First-principles data

Calculations on the point defect Se_P in K2AuP in Cmcm, #63 (substituted fraction x = 1/8) with MS0 (remark: doubtful: it includes the strain energy of another functional's geometry) yield a substitution energy E_sub of -0.2 eV.
With HSE06 hybrid DFT, we obtain for ZrNiZn3 in P-1, #2 a D(E) averaged from about 0.4 eV below to about 0.4 eV above E_F of 0.436 states/eV per atom.